Computed values

Formula & System & Method & Remark & C_Q (e²qQ/h) of ²H [MHz] & Electric field gradient asymmetry parameter \\
\hline
amorphous In-Zn-O with In:Zn = 5:1 & H atom (of a hydroxyl; nearest O at 0.970 and 2.03 Å; its O has In at 2.26 Å (which has 6 O), In at 2.38 Å (6 O), In at 2.46 Å (6 O)) at interstitial H (charge -1; as a hydroxyl; nearest metals In at 2.5 Å, In at 2.5 Å, In at 2.6 Å, In at 2.9 Å and In at 2.9 Å) & HSE06 on r²SCAN geometries & such values missed their lab check, which had only other elements; a learned potential made the glass; the structure isn't a minimum in HSE06; it may ionize in a larger cell; metals trap two of the electrons, and in HSE06 such forms are almost never as stable as charge +1; includes a lasting rearrangement of the glass & 0.279 & 0.03 \\
amorphous In-Zn-O with In:Zn = 1:3 & H atom (of a hydroxyl; nearest O at 0.990 and 1.84 Å; its O has Zn at 2.02 Å (which has 4 O), Zn at 2.06 Å (4 O), In at 2.20 Å (5 O)) at interstitial H (charge +1; as a hydroxyl; nearest metals Zn at 2.4 Å, Zn at 2.4 Å, Zn at 2.6 Å, Zn at 2.6 Å and In at 2.6 Å) & HSE06 on r²SCAN geometries & such values missed their lab check, which had only other elements; a learned potential made the glass & 0.221 & 0.05 \\
In-Ga-Zn oxide (amorphous, 1:4:1 metal atomic ratio) & H atom (of a hydroxyl; nearest O at 0.989 and 1.63 Å; its O has Ga at 1.85 Å (which has 5 O), Zn at 1.94 Å (4 O)) at an O vacancy holding two H (charge +2; as one H on metal and a hydroxyl; the missing O was bonded to 3 Ga and 1 Zn; nearest metals Ga at 1.8 Å, Ga at 2.0 Å, Ga at 2.4 Å, Zn at 2.7 Å and Ga at 3.5 Å) & r²SCAN & such values missed their lab check, which had only other elements; a learned potential made the glass & 0.211 & 0.09 \\
In-Ga-Zn oxide (amorphous, 3:1:1 metal atomic ratio) & H atom (of a hydroxyl; nearest O at 0.978 and 2.08 Å; its O has In at 2.12 Å (which has 6 O), In at 2.25 Å (5 O), In at 2.61 Å (6 O); H at 1.77 Å) at an O vacancy holding two H (charge +2; as one H on metal and a hydroxyl; the missing O was bonded to 1 In and 2 Ga; nearest metals Ga at 1.9 Å, Ga at 2.2 Å, In at 2.8 Å, In at 3.4 Å and In at 3.5 Å) & LAK on r²SCAN geometries & such values missed their lab check, which had only other elements; a learned potential made the glass & 0.258 & 0.02 \\
amorphous Ga-Zn-O with Ga:Zn = 5:1 & H atom (of a hydroxyl; nearest O at 0.990 and 2.52 Å; its O has Ga at 1.88 Å (which has 5 O), Ga at 2.09 Å (5 O)) at interstitial H (charge -1; as a hydroxyl; nearest metals Zn at 2.3 Å, Ga at 2.3 Å, Ga at 2.4 Å, Ga at 2.7 Å and Ga at 3.0 Å) & LAK on r²SCAN geometries & such values missed their lab check, which had only other elements; a learned potential made the glass; metals trap two of the electrons; includes a lasting rearrangement of the glass & 0.224 & 0.07 \\
a-InGaZnO$_{4}$ at a low density of 5.24 g/cm³ & H atom (neighbours Ga at 1.64 Å (which has 4 O), Zn at 1.82 Å (3 O); nearest O at 2.73 and 2.80 Å) at an O vacancy holding two H (charge 0; as two H on metals; the missing O was bonded to 1 In, 1 Ga and 1 Zn; nearest metals Ga at 1.7 Å, Zn at 2.0 Å, In at 2.6 Å, Zn at 3.0 Å and In at 3.6 Å) & HSE06 on r²SCAN geometries & such values missed their lab check, which had only other elements; a learned potential made the glass; includes a lasting rearrangement of the glass & 0.072 & 0.25 \\
amorphous In-Zn-O with In:Zn = 1:5 & H atom (of a hydroxyl; nearest O at 0.993 and 1.67 Å; its O has Zn at 1.97 Å (which has 4 O), Zn at 2.09 Å (4 O), Zn at 2.22 Å (5 O)) at interstitial H (charge +1; as a hydroxyl; nearest metals Zn at 2.3 Å, Zn at 2.4 Å, Zn at 2.5 Å, Zn at 2.5 Å and Zn at 2.8 Å) & HSE06 on r²SCAN geometries & such values missed their lab check, which had only other elements; a learned potential made the glass & 0.209 & 0.06 \\
amorphous Ga-Zn-O with Ga:Zn = 1:1 & H atom (of a hydroxyl; nearest O at 0.976 and 2.13 Å; its O has Ga at 1.95 Å (which has 5 O), Zn at 2.07 Å (5 O)) at an O vacancy holding two H (charge +2; as one H on metal and a hydroxyl; the missing O was bonded to 2 Ga and 1 Zn; nearest metals Ga at 1.5 Å, Zn at 2.4 Å, Ga at 2.5 Å, Zn at 3.1 Å and Zn at 3.3 Å) & HSE06 on r²SCAN geometries & such values missed their lab check, which had only other elements; a learned potential made the glass & 0.267 & 0.07 \\
amorphous In-Ga-Zn oxide (In:Ga:Zn = 1:3:6) & H atom (of a hydroxyl; nearest O at 0.993 and 1.68 Å; its O has Zn at 1.96 Å (which has 4 O), In at 2.03 Å (4 O)) at interstitial H (charge +1; as a hydroxyl; nearest metals Zn at 2.5 Å, Ga at 2.7 Å, In at 2.8 Å, Zn at 3.0 Å and Zn at 3.1 Å) & r²SCAN & such values missed their lab check, which had only other elements; a learned potential made the glass & 0.210 & 0.11 \\
In-Ga-Zn oxide (amorphous, 5:1:3 metal atomic ratio) & H atom (of a hydroxyl; nearest O at 1.023 and 1.54 Å; its O has In at 2.24 Å (which has 5 O), In at 2.25 Å (6 O), In at 2.26 Å (5 O)) at an O vacancy holding two H (charge +2; as one H on metal and a hydroxyl; the missing O was bonded to 2 In and 2 Zn; nearest metals In at 1.9 Å, Zn at 2.1 Å, Zn at 2.2 Å, In at 2.6 Å and Zn at 3.7 Å) & LAK on r²SCAN geometries & such values missed their lab check, which had only other elements; a learned potential made the glass & 0.139 & 0.04 \\
amorphous In-Ga oxide (In:Ga = 2:1) & H atom (of a hydroxyl; nearest O at 0.987 and 1.86 Å; its O has Ga at 1.90 Å (which has 5 O), In at 2.08 Å (5 O)) at interstitial H (charge +1; as a hydroxyl; nearest metals Ga at 2.5 Å, In at 2.7 Å, In at 2.8 Å, Ga at 3.1 Å and In at 3.1 Å) & LAK on r²SCAN geometries & such values missed their lab check, which had only other elements; a learned potential made the glass; includes a lasting rearrangement of the glass & 0.227 & 0.09 \\